Computed values

crystal  space group  case  functional  remark  result
ferroelectric LiTaO3  R3c  B on Li's site, with the pure elements as reservoirs  HSE06  not checked against measurements  defect formation energy E^f for a mid-gap Fermi level 0.15 eV; thermodynamically stable charge state at EF = E_VBM + Eg/2 2 e; E_form at the VBM (q = +2) -5.34 eV; E_form at the VBM (q = 0) 4.59 eV
scission of surface-bound CHCCCHCHC into surface-bound CHCHCCCH and a carbon adatom on the Ni/Si termination of NiSi(111)  -  -  rev-vdW-DF2  this method missed its lab check  Ea from the adsorbed reactant 1.32 eV
aqueous cleavage of the B-O bond of [B(OH)3-OH]⁻ by H2O2 (keeping its O-O bond)  -  explicit solvation by 3 extra waters, 1 molar etchant, dissociative channel  ωB97M-V/SMD//B3LYP-D4  this method missed its lab check  gas-phase ΔEel part of the activation Gibbs energy at 25 °C -147.7 kJ/mol; continuum solvation contribution to the Gibbs energy of activation at 25 °C 139.9 kJ/mol; ZPE correction to the activation free energy at 25 °C 5.6 kJ/mol; thermal correction to ΔH‡ at 25 °C (ZPE not included) -2.0 kJ/mol; −TΔS‡ at 25 °C 52.7 kJ/mol
(-111)-oriented monoclinic HfO2 after surface hydroxylation (2.3 × 10¹⁴ terminal and 2.3 × 10¹⁴ bridging OH groups/cm²)  -  F atom (in C2F3O2; bonded to C; one of 3 alike) of the adsorbed product of the step OH* + CF3COOH → O2CCF3* + H2O, at a coverage of 0.76/nm²  PBEsol ΔSCF on r²SCAN+rVV10 geometries  not checked against measurements; the product may have lower forms  chemical shift ΔEb of the fluorine 1s binding energy relative to fluorine bonded to carbon in CF3COOH vapour -1.16 eV
α-quartz silicon dioxide  P3_221, no. 154  pair made of Si-site Mg and Si-site B, charge 0, spin 1/2, about C1 symmetry, nucleus: Si with 4 O at 1.56 to 1.64 Å, 4.0 Å from the atom with the most spin  HSE06  the isotropic part lacks core polarization  ²⁹Si HFC Axx (principal value of smallest magnitude) 0.03 MHz; intermediate-magnitude principal value of the ²⁹Si hyperfine tensor 0.12 MHz; largest-magnitude principal component of A(²⁹Si) -0.66 MHz
bare copper(111)  -  reaction Ru(dmbd)(CO)3 → Ru(dmbd)(CO)2* + CO* (Ru(dmbd)(CO)3 = tricarbonyl(2,3-dimethylbutadiene)ruthenium) at a full inhibitor layer of pyridine (bound by pyridine → C5H4N* + ½ H2; 4.7 per nm²), at a gas pressure of 10 Pa, in a 1.48 nm² simulation cell  transition-state theory on r²SCAN+rVV10  not checked against measurements; from a constrained structure, not a true saddle; with estimated vibrations  base-10 logarithm of the Arrhenius A factor for reaction from the adsorbed precursor state in s⁻¹ at 250 °C 11.1; log10(k/s⁻¹) from the adsorbed state at 250 °C -22.9
a-In-Ga-Zn-O (In:Ga:Zn = 5:1:3) containing an H_i defect  -  -  DD-PBE0 + transition-state theory with r²SCAN prefactors  a learned potential made the glass; the activation energy is too high, to judge by measurements  sample-to-sample σ of the diffusion activation energy Ea(D), charge +1, temperature range 100–400 °C 0.22 eV
t-ZrO2 (100) slab in vacuum (P42/nmc, 8 cation layers)  -  planes indexed using lattice constants 3.6, 3.6, 5.2 Å, after adsorption of 1 NH3 on each face of the 37 Å² cell  one-shot HSE06 on r²SCAN+rVV10 orbitals and geometries  not checked against measurements; it may have no barrier to the lower form; sensitive to the arrangement of H; only metastable; the k-mesh can miss a band edge  electron affinity χ referenced to the bulk CBM on the side with the higher vacuum level 2.27 eV; E_vac − E_CBM(bulk) at the face with the lower vacuum level 1.32 eV
surface reaction CCHCHC_ads → CHCHC_ads + C_ads over Ru(10-11)  -  -  RPBE//rev-vdW-DF2  -  Ea from the adsorbed reactant 1.38 eV
α-germanium  -  Se at a substitutional site, charge q = 0, n_def = 1×10²⁰ cm⁻³  PBEsol (partly with r²SCAN force constants) + T-matrix and Boltzmann transport  the same calculation in r2SCAN missed its lab check; rough, as its electronic state depends on the k-points; the host's gap nearly or wholly closes in this functional; the force constants are rough  phonon heat conductivity at a temperature of 200 K 45.6 W/m-K; phonon heat conductivity at a temperature of 400 K 25.3 W/m-K; phonon heat conductivity at a temperature of 600 K 17.3 W/m-K
substitutional defect Al_Ga in an unsupported GaS sheet one monolayer thick  -  -  dielectric-dependent range-separated hybrid r²SCAN  the defect holds the carrier little better than the perfect sheet does; a charge is only barely stable; such values missed their lab check  (2+/+) double donor level above the valence band -0.13 eV; (2+/+) double donor level below the conduction band 4.42 eV; CTL (+2/+1) w.r.t. vacuum -7.47 eV; (+/0) donor level above the valence band 0.36 eV; (+/0) donor level below the conduction band 3.93 eV; CTL (+1/0) w.r.t. vacuum -6.97 eV
alpha-Al2O3  R-3c  Pb on Al's site, charge +1  HSE06  -  smallest eigenvalue of the on-site force-constant matrix of Pb 26.2 eV/Å²; intermediate principal value of the onsite force-constant tensor Φii of the lead atom 37.8 eV/Å²; on-site spring constant k_max of lead in the direction of greatest stiffness 37.8 eV/Å²
2H-MoS2  P63/mmc  Cl on S's site next to interstitial H, 2H polytype, at the measured lattice, charge 0, Cs symmetry  r²SCAN  -  H-Mo bond distance at the defect site 1.618 Å; total spin moment m_spin 0 μ_B
Al_ads on Al-terminated D0_22-Al3Hf(101)  -  lowest-energy termination, no surface reconstruction  r²SCAN + transition-state theory with r²SCAN vibrations  this method missed its lab check on pure metals' adatoms  decimal logarithm of the defect diffusivity in cm²/s for surface migration along [010] at 300 °C -4.5; lg(δD) for surface mass transport parallel to [010], δD in cm³/s, T = 100 °C, stoichiometric crystal -25.6; lg(δD) for surface mass transport parallel to [010], δD in cm³/s, T = 300 °C, stoichiometric crystal -19.8; lg(δD) for surface mass transport parallel to [010], δD in cm³/s, T = 400 °C, stoichiometric crystal -18.2
Al8Mo3  C2/m  Mo on Al's site paired with one Al vacancy, cell with β = 101°  RPBE  the same calculation in r2SCAN missed its lab check on diffusion in compounds; a lower path may exist; the path runs obliquely to this direction  migration barrier along c 2.31 eV; c-axis diffusion activation energy Q, E_f + Em, stoichiometric composition at 300 °C 4.66 eV; migration energy along c, referenced to the lowest-energy metastable state on the migration path 1.86 eV
isolated neutral Cr–Cu atom pair  -  lowest-energy state found, separate α and β spatial orbitals  scalar-relativistic r²SCAN  -  spin-squared expectation value ⟨S²⟩ at 1.2 Å 8.76; spin-squared expectation value ⟨S²⟩ at 1.3 Å 8.77; spin-squared expectation value ⟨S²⟩ at 1.4 Å 8.78; spin-squared expectation value ⟨S²⟩ at 1.5 Å 8.79; spin-squared expectation value ⟨S²⟩ at 1.6 Å 8.81; spin-squared expectation value ⟨S²⟩ at 1.8 Å 8.83
layered hexagonal AlN (constrained planar) with 8.33% of the cations replaced by La in complete columns along the c axis  -  no external stress, supercell composition Al44La4N48  r²SCAN+rVV10  -  ECN of Al 4.7; mean Al bond length 1.962 Å; ECN of La 4.5; mean La bond length 2.342 Å; ECN of N 4.5; mean N bond length 1.966 Å
gaseous AlH(CF3)  -  name: hydrido(trifluoromethyl)aluminium  ωB97M-V//ωB97X-D3(BJ)  -  Al-centred 3p character of the orbital holding the additional electron in the structurally relaxed anion 46 %; Al-centred 3s character of the orbital holding the additional electron in the structurally relaxed anion 35 %; H-centred 1s character of the orbital holding the additional electron in the structurally relaxed anion 9 %; proportion of the additional electron's orbital in the relaxed negative ion not described by the free atoms' occupied shells 4 %; rms radius of the anion orbital holding the extra electron after geometry relaxation 1.9 Å
amorphous form of In2O3  -  O atom (bonded to 3 In at 2.03 to 2.07 Å) (the lower in coupling of 2 such), pristine, quenched model 2  HSE06 on r²SCAN geometries  such values missed their lab check; a learned potential made the glass  ¹⁷O quadrupolar coupling constant C_Q 5.07 MHz
amorphous InGaZnO4 with a low mass density of 4.75 g cm⁻³  -  O atom (bonded to 2 In and 1 Ga at 1.81 to 2.15 Å), pristine, quenched model 7  r²SCAN  such values missed their lab check; a learned potential made the glass  ¹⁷O quadrupolar coupling constant C_Q -4.08 MHz; asymmetry parameter η of the electric field gradient tensor 0.72
gas-phase S(O)H2 fragmenting into H2S and atomic oxygen  -  -  B2GP-PLYP-D3(BJ)//ωB97X-D3(BJ)  not checked against measurements  bond dissociation energy D_0 2.67 eV
orthorhombic LuNiSn  Pnma, no. 62  r2SCAN-optimized geometry with lattice parameters b < a < c  HSE06 + Boltzmann transport with a constant mean free path  not checked against measurements  three-axis average of the transverse orbital MR at a field-mean free path product of 100 T nm 2.2 %; three-axis average of the transverse orbital MR at a field-mean free path product of 1000 T nm 43 %; orbital contribution to the longitudinal magnetoresistance at Bλ = 100 T nm, averaged over x, y and z 1.3 %; orbital contribution to the longitudinal magnetoresistance at Bλ = 1000 T nm, averaged over x, y and z 25 %
gas-phase reaction In(hfac) → In + hfac  -  hfac: hexafluoroacetylacetonato  a collision-limit estimate on r²SCAN-D4//PBE0-D3(BJ)  not checked against measurements; spin-orbit coupling is treated only roughly  upper-limit estimate of log10(k∞ / s⁻¹) at T = 200 °C -28.3; upper-limit estimate of log10(k∞ / s⁻¹) at T = 300 °C -20.3; upper-limit estimate of log10(k∞ / s⁻¹) at T = 400 °C -14.7
zero-bias (short-circuit) wurtzite Al0.67Sc0.33N(0001) capacitor with two RuO2-terminated SrRuO3(001) contacts  -  8 cation planes thick, ordered alloy with zigzag chains of the rarer cation, cubic perovskite SrRuO3 strained to fit the film, single domain  RPBE on r²SCAN+rVV10 geometries  the same calculation in HSE06 missed its lab check; the electrode is strained by up to 6.2%; an electrode reconstructed; an interface reacted; a band edge is near the Fermi level in r2SCAN+rVV10, so carriers may spill into the film  electron injection barrier at the electrode from which the polarization points away 2.44 eV; n-type SBH (polarization into the interface) 1.18 eV; hole Schottky barrier height with polarization pointing away from the interface 0.05 eV; hole SBH at the interface on the head side of the polarization vector 1.31 eV
amorphous Ga2O3  -  13 O atoms (those within 4 Å of the defect) at interstitial H (charge -1; as H on metal; nearest metals Ga at 1.5 Å, Ga at 3.0 Å, Ga at 3.1 Å, Ga at 3.1 Å and Ga at 3.2 Å)  r²SCAN  not checked against measurements; a learned potential made the glass; usually not the lowest form at this charge; without the cell's charged background, about 0.2 eV higher per unit of positive charge  mean initial-state O 1s core-level shift (CLS) in binding energy vs. the same atoms without the defect -0.21 eV
CH3C(O)CHCCH adsorbed on Sc/Si-terminated ScSi(010) (axes c < a < b)  -  -  optB88-vdW//rev-vdW-DF2  the same calculation in rev-vdW-DF2 missed its lab check; the program warned about an electronic state  formation energy (gas-phase references: CH4, H2O, H2) 3.70 eV
gaseous VBr  -  -  PBE0-D3(BJ)  -  energy of the broken-symmetry triplet relative to the quintet 80.5 kJ/mol
the gas-phase dissociative ionization e⁻ + GeEt3 → GeEt2 + C2H5⁺ + 2 e⁻  -  -  PBE0-D3(BJ)//ωB97X-D3(BJ)  not checked against measurements  thermodynamic energy threshold E_thr at 0 K 10.12 eV
one Mo atom replacing one Si atom 0.4 Å under the Si-terminated (10-12) face of NbSi2  -  -  RPBE on rescaled rev-vdW-DF2 geometries  the same calculation in rev-vdW-DF2 missed its lab check on pure metals  E_f(Mo_Si) with respect to solid Mo and Si 2.07 eV; segregation energy ΔE_seg referenced to a like site 4.1 Å beneath the surface (negative values favour this site) -0.08 eV
bare Si(100) in the p(2×2) buckled-dimer reconstruction  -  Al atom (in AlCl2; bonded to 2 Cl, and to Si of the surface) of reacted AlMeCl2 (split into AlCl2 (on Si) and CH3 (on Si)), at a coverage of 0.85/nm²  HSE06 ΔSCF on r²SCAN+rVV10 geometries  its lab check passed, but had no case like this; its calibration, in a metal, may not carry over; other products may be lower  Al 2p3/2 core ionization energy (relative to the vacuum level of the surface with no adsorbate, calibrated using one experimental peak) 79.79 eV
gaseous Ir(CNMe)  -  name: (methyl isocyanide)iridium  PBE0-D3(BJ)//ωB97X-D3(BJ)  not checked against measurements  IE_v 7.31 eV; adiabatic ionization potential 7.30 eV
third transition state in the aqueous cleavage of the Ge-O bond of Ge(OH)2F-OGe(OH)3 (a cluster model of GeO2) by acid hydrolysis with H3O⁺  -  3 further explicit waters, etchant at 1 mol/L, associative path; at this point: H transfer  B3LYP-D4/C-PCM  -  r(Ge–O_leaving) 1.930 Å; magnitude of the imaginary frequency ν‡ 284 cm⁻¹